Computed values

LaNiO6At (P312), neutral F interstitial, 27-atom cell by r²SCAN → total magnetic moment per cell 1 μB, largest atomic spin magnetic moment 0.141 μB
GeSb3Zr5 (P63/mcm), Ga-for-Ge substitution (Ga_{Ge}), 1 in 4 by r2SCAN+SOC (remark: doubtful: it includes the strain energy of another functional's geometry) → substitution energy 0.11 eV
SbSe2 (C2/m) by HSE06+D3 → average Se nearest-neighbor distance 2.466 Å
LaMg8Zn4 (I4/mmm), In-for-Zn substitution (In_{Zn}) (site 1 of 2), 1 in 16 by LDA (remark: doubtful) → DOS near E_F (about ±0.4 eV) 0.301 states/eV per atom
AlMn5Nb4 (P4/mmm), (1 1 0) surface plane, 6.4 Å film by PBEsol → average nearest-neighbor distance 2.544 Å, z_max − z_min of the slab's atomic positions 4.527 Å, minimum atomic pair distance r_min 2.490 Å
AlAuCuMn (F-43m), (1 1 0) surface plane, 8.6 Å film by LDA → work function φ 4.68 eV
Nb4Ru (C2/m), (1 1 0) surface plane, 12.7 Å film by HSE03+SOC (remark: doubtful: it includes the strain energy of another functional's geometry) → surface formation energy 2.74 J m⁻²
alpha-CTa2, Ni-for-Ta substitution (Ni_{Ta}), 1 in 18 by r²SCAN → DOS near E_F (about ±0.4 eV) 0.316 states/eV per atom